compound, system, theory, average Ge–host bond length for Ge in the second atomic layer [Å]
GaAs(111)B-2×2 free of foreign adsorbates, "neutral Ge atom on Ga's site, A = 1.66 nm² per surface cell", r2SCAN+rVV10, 2.43